First-principles data

crystal  symmetry  functional  E_vac − EF [eV]
Ga₂RuNp (001) surface  #11  r2SCAN  3.2